First-principles data

## bare m-ZrO2(001) surface, O atom (in CH3O; bonded to C, and to 2 Zr of the surface) of reacted MeOH (split into CH3O (on Zr) and H (on O)), adsorbed at an areal density of 0.93/nm²
r²SCAN on r²SCAN+rVV10 geometries results
remark: the surface is metastable, as it has a lower form; other products may be lower
ground-state Bader charge of O: -1.25 e
net Bader charge of the core-ionized oxygen atom, core-hole charge included: -0.75 e
adsorbate Bader electron gain in the core-hole state (overstates charge transfer): 0.30

## hexagonal La2O3 in #164, Sn_La center, total magnetization (μB): 0 for q = -1, 1 for q = -2, metastable minimum for q = -1
HISS results
remark: one charge is never the lowest (negative U); such values missed their lab check
vertical absorption energy for exciting an electron from the defect at charge -2 to the conduction band: 2.29 eV

## ordered Hf0.5Zr0.5O2 in #7, v_O-Ta_Hf associate, polar orthorhombic phase, Hf and Zr in alternate (001) planes, charge 0, spin 1/2, on the O site with 2 Hf and 2 Zr at a mean 2.19 Å, about C1 symmetry, nucleus: Zr with 6 O at 2.07 to 2.36 Å, 3.27 Å from the atom with the most spin
HSE06 results
remark: not checked against measurements
e²qQ/h (⁹¹Zr): -20.2 MHz
asymmetry parameter η: 0.48

## Gd-substituted Pbca ZrO2 (antipolar orthorhombic), Gd/(all cations) = 12.5%, compensating O vacancy site fraction = 3.12%, in-plane cell vectors of the polar phase's (001) plane scaled by -2% biaxial strain, own orientation of lowest energy, one special quasi-random Zr28Gd4O62 cell
HSE06 on r²SCAN+rVV10 geometries results
remark: not checked against measurements
total energy referenced to the monoclinic film: -4.1 meV per formula unit

## amorphous phase of Ti24W36N40, static configuration from a melt quench
PBEsol + Kubo-Greenwood results
remark: the same calculation in r2SCAN missed its lab check on glasses; its elements have begun to separate, so it may depend on the cell's size; a learned potential made the glass
residual electrical resistivity: 225 μΩ·cm

## the gas-phase abstraction Co(acac)2 + Cl → Co(CH3C(O)CHC(CH2)O)(acac) + HCl, acac: acetylacetonate
ωB97X-D3(BJ) results
C–H interatomic distance for the bond that reacts in the first reactant: 1.10 angstrom
MBO(C–H) for the reacting bond in the first reactant: 0.95
q(Co) (Hirshfeld, reactant 1): 0.43 e
Hirshfeld charge q(C) at the first reactant's reaction site: -0.12 e

## NH3 adsorbed on Ir(100)
detailed balance with unit sticking on RPBE//rev-vdW-DF2 results
remark: the same calculation in rev-vdW-DF2 missed its lab check on binding energies
log10 k_des(200 °C) in s⁻¹: 7.3
log10 k_des(300 °C) in s⁻¹: 8.6
log10 k_des(400 °C) in s⁻¹: 9.6

## m-HfO2(001), aminated, with bridging NH2 and bridging OH densities of 3.8 and 3.8 per nm² respectively, band of the N-H stretch of NH bonded to three Hf (one mode per cell) at the reacting site after the step N-H* + HfCl4 → N-HfCl3* + HCl, 1.1 nm² per periodic cell
PBEsol results
remark: such values missed their lab check in r2SCAN+rVV10; the product may have lower forms
harmonic vibrational frequency: 3423 cm⁻¹

## an O vacancy with added NH near the interface of SiO2 on relaxed Si0.25Ge0.75(001), 0.0 Å into the amorphous SiO2 from interface 1
HSE06 results
remark: one site in one model; a metastable level; the passivant doesn't stay bonded at the defect; its rebonding leaves an atom further out short of a bond; this method missed its lab check
ε(-1/-2) − E_VBM, Si0.25Ge0.75: 0.43 eV

## a-InGaO (In:Ga = 1:5), Ga atom (bonded to 4 O at 1.84 to 1.90 Å), defect-free, melt-quenched sample 6
HSE06 on r²SCAN geometries results
remark: such values missed their lab check; a learned potential made the glass
quadrupole interaction constant C_Q of the ⁷¹Ga nucleus: 17.5 MHz

## transition state of the gas-phase ligand exchange Ni(CH2CHCH2)Cp + SiH(CH3)3 → NiHCp + Si(CH2CHCH2)(CH3)3, via the spin-triplet route
ωB97X-D3(BJ) results
imaginary-mode wavenumber (magnitude): 94 cm⁻¹
bond length d_Ni–Si of the additional bond between the two reacting species: 2.57 angstrom
Mayer bond order of the additional Ni–Si bond between the two reactants: 0.32
overall charge on the first reactant's atoms by Hirshfeld (stockholder) partitioning: 0.12 e
sum of atomic spin populations over the first reactant: 1.86

## dissociative electron attachment to gas-phase AsH2(NiPr2) forming NiPr2⁻ and AsH2
B2GP-PLYP-D3(BJ)//ωB97X-D3(BJ) results
remark: not checked against measurements
thermochemical reaction threshold ΔE(0 K): 1.45 eV

## polar orthorhombic Pca21 phase of Hf0.5Zr0.5O2 codoped with nitrogen on 3.12% and fluorine on 3.12% of the anion sites, fully relaxed, one Hf16Zr16O60N2F2 SQS, uniform shift-across (SA) switching path through Pbcm, O passing through the cation planes
PBEsol results
remark: not checked against measurements
transition-state energy for polarization switching, relative to the initial polar state: 150.2 meV per formula unit
end-point energy difference of the switching path (final minus initial) at fixed dopant arrangement: 10.5 meV per formula unit
spontaneous polarization Ps (half the switched charge along c): 66.0 μC cm⁻²

## β-Si3N4 (0001) with surface densities of 6.0 nm⁻² for NH2 and 6.0 nm⁻² for NH, C atom (in a molecule with no bond to the surface; bonded to 3 H and N; one of 4 alike) of intact adsorbed Mo(NtBu)2(NMe2)2, adsorbed at an areal density of 0.67/nm²
PBEsol ΔSCF on r²SCAN+rVV10 geometries results
remark: not checked against measurements
C 1s ΔEB vs. gas-phase Mo(NtBu)2(NMe2)2 C bonded to 3 H and N: -0.93 eV

## the intermediate in the aqueous oxidation of the Si-Ge bond of Si(GeH3)(OH)2-GeH3 (a cluster model of SiGe) by H2SO5, 3 further explicit waters, etchant at 1 mol/L, its parts already together, multistep oxidation; at this point: adduct
ωB97M-V/SMD//B3LYP-D4 results
Wiberg bond order (WBO) of the silicon–germanium bond to the leaving group: 0.91
IAO-derived charge of the silicon center: 1.11 e
leaving-germanium IAO charge: 0.17 e

## Rh(Me-amd)(CO)2 adsorbed on Rh(111) precovered with 11.4 Al per nm², 1.57 nm² cell, Me-amd: N,N'-dimethylacetamidinate
rev-vdW-DF2 results
remark: the surface itself rearranges; the layer rearranges into a higher form than its reference, and a lower one may exist; an adsorbed state may be short-lived; it may split as it lands; the layer has a lower arrangement that the search missed; the search may have missed a lower arrangement of the layer
d_min(Rh–Al), adsorbate Rh to surface Al: 2.50 angstrom
d_min(N–Al), adsorbate N to surface Al: 1.90 angstrom
d_min(C–Al), adsorbate C to surface Al: 2.08 angstrom
maximum C–N bond distance in the adsorbate: 1.53 angstrom
C–C bond length in the adsorbate: 1.53 angstrom
d_Rh–N of the adsorbed species: 2.48 angstrom

## reaction Hf(HN(CH3)2)(N(CH3)2)2(NH2)* → Hf(N(CH3)2)2(NH2)* + HN(CH3)2* on Hf/N-terminated HfN(100)
harmonic transition-state theory on rev-vdW-DF2 results
remark: this method missed its lab check on barriers; the barrier may be far too high, as the top wasn't joined to the reactant; no saddle, as the path falls straight to the products
log10 kf(200 °C) in s⁻¹: 6.8
log10 kf(300 °C) in s⁻¹: 8.2
log10 kf(400 °C) in s⁻¹: 9.1
base-10 logarithm of the per-site reverse rate constant in s⁻¹ at 300 °C and unit coverages: 7.4

## Si2 Ta1 in #180, free-standing [0001] nanowire (d = 0.87 nm), wire stoichiometry Ta9Si18, 27 atoms in the 1D unit cell, temperature 300 K, axial current flow
PBEsol on rescaled r²SCAN geometries results
remark: not checked against measurements; partly reconstructed from the ideal cut
ballistic conductance Gb: 1.84 G₀
ballistic Landauer conductance per cross-sectional area G/A: 0.241 ×10¹⁵ S/m²
ballistic conductance per area normalized to the bulk value: 0.700
conductivity relative to bulk at the same constant relaxation time: 0.181
majority-spin fraction of the ballistic conductance: 55 %

## short-circuited Mo(110)/ZrO2(001)/Mo(110) capacitor with a polar Pca2_1 film, 8 cation planes thick, bcc Mo strained to fit the film, abrupt single-domain model, polarization counted from cubic fluorite, polarized from bottom to top, with one O moved from the film's outermost layer into the electrode at the top interface, one per 80 Å², neutral cell
LDA on r²SCAN+rVV10 geometries results
remark: the same calculation in r2SCAN+rVV10 missed its lab check
energy to transfer that O atom into the electrode: 2.10 eV

## Al3 N4 Y1 in #8, Ag_Al center, atomically ordered alloy, substitution at the 2a Wyckoff site, 4 neighbouring N atoms, average site–N distance 1.96 Å
r²SCAN with HSE06 band edges results
remark: less sure for a partly filled d or f shell; the host's gap may be too narrow
E(−1/0) - E_VBM: 1.09 eV
E_CBM - E(−1/0): 2.62 eV
E(−2/−1) - E_VBM: 1.57 eV
E_CBM - E(−2/−1): 2.14 eV

## activated complex in the gas-phase reaction between Si(OCH3)3(CH2CH2CH3) and cyclic NHSiH2NHSiH2 yielding Si(OCH3)2(CH2CH2CH3)(NHSiH2NHSiH2OCH3), singlet path, step 1 of 2; second reactant: a molecular model of a silazane ring of two Si; surface modeled: silicon nitride
ωB97X-D3(BJ) results
d(Si–O) for the bond broken by the reaction: 1.71 angstrom
Mayer bond order (MBO) of the Si–O bond cleaved during the reaction: 0.88
d(Si–N) for the bond broken by the reaction: 1.81 angstrom
Mayer bond order (MBO) of the Si–N bond cleaved during the reaction: 0.89
Si-N bond distance (bond that forms during the reaction): 2.27 angstrom
Mayer bond order of the new Si–N bond made by the reaction: 0.41

## SiO2 on the polar faces of 4H-SiC, C vacancy (charge +2; 1.3 Å into the 4H-SiC from the interface at the Si face (0001) of 4H-SiC; nearest its centre are O at 0.3 Å, Si at 1.9 Å and Si at 2.0 Å) in a stack
PBEsol on HSE06 geometries results
remark: atoms' shifts narrowly missed their lab check; one small model of the interface; atoms move off their sites
defect-induced C 1s core-level binding energy shift (initial-state approximation, mean of 3 atoms at 3.0 Å from the defect centre): 1.05 eV
initial-state C 1s core-level shift (CLS) in binding energy due to the defect for a single atom at 3.1 Å from its centre (3rd highest in value of 3 inequivalent sites there): 0.94 eV
initial-state C 1s CLS due to the defect, average of 3 atoms at r = 3.1 Å from the defect center, the 2nd highest of 3 sets at that distance: 1.07 eV
change in C 1s binding energy on introducing the defect (initial-state model, single-atom value, highest among 3 kinds of site 3.1 Å from the defect centre): 1.21 eV
defect-induced initial-state O 1s core-level shift for one atom 3.2 Å from the defect center: 1.10 eV
defect-induced initial-state C 1s core-level shift for one atom 3.2 Å from the defect center: 1.06 eV

## short-circuited TaN(111)/Hf0.5Zr0.5O2(001)/TaN(111) capacitor with a polar Pca2_1 film and Ta-terminated electrodes, 8 cation planes thick, ordered alloy, rock-salt TaN strained to fit the film, abrupt single-domain model, polarization counted from cubic fluorite, with 1/2 O added and 1/2 H added for each outermost cation at its top interface, polarized away from the top interface
spin-polarized r²SCAN+rVV10 on geometries relaxed without spin results
remark: not checked against measurements; an electrode reconstructed; an electrode reconstructed in the reference capacitor; includes any change in the interface's reconstruction
uncorrected OH incorporation energy at the interface, relative to the stoichiometric interface and to O2 and H2 at 0 K: -5.62 eV per OH added

## a-GaZnO (Ga:Zn = 5:1), O atom (neighbours Ga at 1.88 Å (which has 5 O), Ga at 1.88 Å (5 O), Ga at 1.93 Å (5 O); 3.79 Å from the defect) at interstitial H (charge -1; as H on metal; nearest metals Ga at 1.6 Å, Ga at 2.1 Å, Ga at 2.5 Å, Ga at 3.0 Å and Ga at 3.7 Å)
HSE06 ΔSCF on r²SCAN geometries results
remark: not checked against measurements; a learned potential made the glass; usually not the lowest form at this charge; includes a lasting rearrangement of the glass; without the cell's charged background, about 0.2 eV higher per unit of positive charge
O 1s binding energy relative to the average for oxygen in the defect-free film: -0.94 eV

## one Kr atom on free-standing graphene with a 16-atom hole (four rings, fused as in pyrene) whose 10 rim atoms are replaced by O
HSE06-D3(BJ) on r²SCAN+rVV10 geometries results
remark: r2SCAN+rVV10 missed its lab check on the few such cases measured
Ead at the equilibrium physisorption distance (negative means bound): -0.122 eV

## diamond-cubic Ge, Ti_i center, at the measured lattice, charge +1, spin 3/2, about Td symmetry, nucleus: Ge with 4 Ge at 2.44 to 2.45 Å, 4.71 Å from the atom with the most spin, mean of 12 alike
HSE06 results
remark: the isotropic part lacks core polarization
⁷³Ge isotropic HF parameter a: -0.43 MHz
anisotropic ⁷³Ge hyperfine coupling constant b (A∥ = a + 2b): 0.04 MHz

## a-GaZnO (Ga:Zn = 1:1), Ga atom (with a share of the trapped electrons; neighbours O at 1.86, 1.90 and 1.94 Å; nearest metal Ga at 2.49 Å; 3.08 Å from the defect) at interstitial H (charge -1; as a hydroxyl; nearest metals Ga at 2.5 Å, Zn at 2.6 Å, Zn at 2.8 Å, Zn at 2.8 Å and Ga at 3.1 Å)
LAK on r²SCAN geometries results
remark: such values missed their lab check; a learned potential made the glass; metals trap two of the electrons; includes a lasting rearrangement of the glass; the sign means little, as η is near 1
quadrupole interaction constant C_Q of the ⁷¹Ga nucleus: 16.0 MHz
electric field gradient asymmetry parameter: 0.91

## cubic AlP, Ca_Al center
HSE06 results
remark: not checked against measurements
E(0/+1) - E_VBM: 0.21 eV
E_CBM - E(0/+1): 2.08 eV
E(−1/0) - E_VBM: 0.57 eV
E_CBM - E(−1/0): 1.71 eV

## In-Ga-Zn oxide (amorphous, 5:1:6 metal atomic ratio), O atom (neighbours In at 2.08 Å (which has 5 O), In at 2.21 Å (5 O), Zn at 2.22 Å (6 O), In at 2.40 Å (5 O)), quenched, defect-free, sample ID 7, 1 eV broadening applied, energy calibrant: measured ZnO peak
r²SCAN with a full core hole results
remark: not checked against measurements; a learned potential made the glass
oxygen K-edge photoabsorption cross section at peak 1 of 3: 1.15 Mb
O K-edge XAS peak cross-section (peak 2 of 3): 0.65 Mb
σ_peak (O K-edge XAS, peak 3 of 3): 0.83 Mb

## SiCl adsorbed on Co/Si-terminated CoSi(100) precovered with 13.7 Si per nm², 1.17 nm² cell
rev-vdW-DF2 results
remark: the surface itself rearranges
d_min(Si_ads-Si_surf): 2.35 angstrom
d_Si–Cl of the adsorbed species: 2.09 angstrom

## cristobalite-like GeSe2 in #122, Ag_i center
r²SCAN+rVV10 with HSE06 band edges results
remark: a lower state may be missing; a further charge may be stable
highest stable charge state: 1 e
lower end of the stable charge-state range: -1 e

## the aqueous cleavage of the Si-O bond of Si(OH)2F-OSi(OH)3 (a cluster model of SiO2) by H3PO4 with H3O⁺, 3 further explicit waters, etchant at 1 mol/L, its parts already together, an alternative to the lowest path found, associative path
LC-ωPBE-D3(BJ)/SMD//B3LYP-D4 results
remark: this method missed its lab check
Gibbs free energy barrier at 25 °C (largest rise from the reactants or any preceding minimum): 61.0 kJ/mol